CsBeAs (C2/m) | DFT-r2SCAN | d_min(Be–any atom): 2.222 angstrom